1. Li5HF4 (R-3m), sulfur-for-fluorine substitution (site 1 of 2), 1 out of 16: DFT (r2SCAN) unit-cell edge length a 2.886 Å, c-axis length 35.63 Å, average bond length at the dopant site (6 nearest neighbors) 2.245 Å, volume change per atom 7.367 %
2. H2AlCl5 (P1): M06-SX calculated energy gap 7.0 eV
3. Ta4AlB10 (tantalum aluminum boride) (P6/mmm): DFT (r2SCAN) unit-cell edge length a 3.050 Å, c-axis length 16.80 Å
4. intermetallic Zr3Sn (Pm-3m), (111) face, 7.6 Å thick layer: r2SCAN+SOC (remark: doubtful: it includes the strain energy of another functional's geometry) surface formation energy 1.5 J/m^2
5. intermetallic Ni4Ag3 (I4/mmm): DFT (r2SCAN) DOS within ~0.4 eV of EF 0.838 states/eV per atom, spin polarization near the Fermi level -65.88 %, maximum atom-resolved spin moment 0.734 Bohr magnetons
6. UIr3B2 (P6/mmm), Rh substituting for Ir, 1 in 18: DFT-LDA DOS within ~0.4 eV of EF 1.188 states/eV per atom, spin polarization near the Fermi level 59.28 %, net spin magnetization integrated over the cell 11.65 Bohr magnetons, maximum atom-resolved spin moment 1.806 Bohr magnetons
7. Mg2VI6 (magnesium vanadium iodide) (P-31m), neutral iodine vacancy, 27-atom supercell: HSE06+D3(BJ) calculated energy of the lowest unoccupied state relative to the highest occupied state 1.237 eV, net spin magnetization integrated over the cell 10 Bohr magnetons, maximum atom-resolved spin moment 3.107 Bohr magnetons
8. Pd3Te4 (palladium telluride) (C2/m): rev-vdW-DF2 DOS within ~0.4 eV of EF 0.518 states/eV per atom
9. CoPdNi2 (R3m), (11-20) surface, 5.1 Å film: EAM (force field) surface formation energy 1.9 J/m^2
10. kaliochalcite (KH3Cu2S2O10): r2SCAN+D3(BJ) maximum atom-resolved spin moment 0.728 Bohr magnetons
11. In3GaTe10 (Cm): HSE06+D3 energy of mixing ΔE_mix (reference states: Ga2Te5 and In2Te5, both in space group Cmc21) 2.620 meV/atom
12. intermetallic Pd2AuCu2 (Cmcm): DFT (r2SCAN) theoretical density 12.68 g/cm3, mean nearest-neighbour distance 2.599 Å, unit-cell edge length a 4.034 Å, unit cell dimension b 17.20 Å, c-axis length 4.052 Å, average distance from Au to its 12 nearest neighbors 2.780 Å
13. MgHgI2 (magnesium mercury iodide), (11-20)-oriented film, thickness ≈ 8 Å, indices referred to the ordered cell, Cl substituted for the outermost I: rMS-RPBEl calculated energy gap 2.5 eV
14. intermetallic Ti2Ru3Ga (P4/mmm): PET-OMat-S (machine-learned potential) ΔEf -0.6 eV atom⁻¹
15. Ca2PF (Pmmn), (010) surface, 10.6 Å film: optB88-vdW CBM depth below vacuum 1.7 eV
16. intermetallic NbRu2NiAl2 (Amm2): PET-OMat-S (machine-learned potential) lowest zone-center optical phonon frequency (negative if imaginary) 122.3 cm⁻¹
17. Zr4AlAs (zirconium aluminum arsenide) (P4/mcc), neutral arsenic vacancy, pure-element reservoirs, 24-atom supercell: hybrid DFT (HSE06) (remark: doubtful: it includes the strain energy of another functional's geometry) ΔEf 3.8 eV
18. intermetallic LaIrGa3 (I4mm), (100) face, 8.6 Å thick layer: PET-OMat-S (machine-learned potential) surface formation energy 1.0 J/m^2
19. Zr2PtSi2 (zirconium platinum silicide) (P4/mbm): BEEF-vdW DOS within ~0.4 eV of EF 0.443 states/eV per atom
20. Cr7Se8 (C2/m), neutral Se vacancy (site 2 of 3), 30-atom cell: DFT (r2SCAN) DOS within ~0.4 eV of EF 0.454 states/eV per atom, spin polarization near the Fermi level 7.02 %, net spin magnetization integrated over the cell 8.258 Bohr magnetons, maximum atom-resolved spin moment 3.875 Bohr magnetons
21. KN3 (potassium azide) (R-3m), (11-20) face, 8.3 Å thick layer: PET-OMat-S (machine-learned potential) surface formation energy 0.2 J/m^2
22. AgP2F12, arsenic-for-phosphorus substitution in a sheet, 1 out of 6: DFT (r2SCAN) WF 9.8 eV
23. intermetallic Nb3WMo2, (001)-oriented film, parent-cubic {110} orientation, thickness of about 14 Å, with replacement of the outermost molybdenum by silicon: hybrid DFT (HSE06) WF 4.4 eV
24. intermetallic Fe3CoPdNi (Pm): DFT (PBEsol) DOS within ~0.4 eV of EF 1.051 states/eV per atom, spin polarization near the Fermi level -34.32 %, maximum atom-resolved spin moment 2.738 Bohr magnetons
25. Zr3GeO (Cmcm), (100) face, 3.5 Å thick layer: hybrid DFT (HSE06) DOS within ~0.2 eV of EF 0.370 states/eV per atom
26. LiZnCl3 (lithium zinc chloride) (Cmc21), copper-for-zinc substitution, 1 out of 6: r2SCAN+D4 (remark: doubtful: it includes the strain energy of another functional's geometry) substitution energy E_sub 2.4 eV
27. intermetallic Ta4Al5 (I4/mmm), neutral hydrogen at an interstitial site, 27-atom supercell: hybrid DFT (HSE06) DOS within ~0.4 eV of EF 0.312 states/eV per atom
28. ScZrZn2 (Fm-3m): DFT (PBEsol) lowest zone-center optical phonon frequency (negative if imaginary) 138.9 cm⁻¹
29. FrHO (Cmc21), neutral interstitial oxygen, pure-element reservoirs, 36-atom supercell: DFT (PBEsol) ΔEf 2.3 eV
30. intermetallic MgCdAgCu (F222): SevenNet-l3i5 (machine-learned potential) (remark: doubtful: the cell and its end members may not have kept one structure) energy of mixing ΔE_mix (reference states: MgAg2Cu and MgCd2Cu, both in space group I4/mmm) -17.80 meV/atom
31. intermetallic RuIrCo3, (010)-oriented film, thickness ≈ 7 Å, indices referred to the ordered cell, Mn substituted for the outermost Co: hybrid DFT (HSE06) DOS within ~0.2 eV of EF 0.459 states/eV per atom, spin polarization near the Fermi level -0.74 %, maximum atom-resolved spin moment 4.201 Bohr magnetons
32. Ti3Te (titanium telluride) (Pm-3n), neutral tellurium-on-titanium antisite, 32-atom supercell: DFT (r2SCAN) average nearest-neighbor outward relaxation at the defect site 0.079 Å, maximum host-atom displacement Δr_max 0.252 Å